Calculated properties

Formula & Symmetry & System & Functional & d(Hf–C) of the most stretched bond at shear strain γ = 0% [angstrom] & d(Hf–C) of the most stretched bond at shear strain γ = 1.4% [angstrom] & d(Hf–C) of the most stretched bond at shear strain γ = 3.5% [angstrom] & d(Hf–C) of the most stretched bond at shear strain γ = 7% [angstrom] & d(Hf–C) of the most stretched bond at shear strain γ = 10.5% [angstrom] & d(Hf–C) of the most stretched bond at shear strain γ = 14% [angstrom] \\
\hline
HfC & Fm-3m & in shear on (111) along [11-2], other stresses relaxed & r2SCAN & 2.320 & 2.328 & 2.340 & 2.362 & 2.386 & 2.413 \\